Calculated properties

ordered PbS0.4Se0.6 (R-3m) by DFT-HSE06 => computed Eg^dir 0.901 eV
NbReS4 (niobium rhenium sulfide), two-dimensional structure by SevenNet-0 (machine-learned potential) => lowest ω_opt(Γ) (< 0 if imaginary) 74.15 cm⁻¹
defect chalcopyrite HgGa2S4 (I-4) by HSE06@PBE => computed Eg^dir 2.680 eV; vs expt.: smallest direct gap = 2.84 eV
ordered Ge0.5Sn0.5O (P4mm), using the CdSnO2 cell parameters by GW (G0W0@PBE) => computed Eg^dir 2.022 eV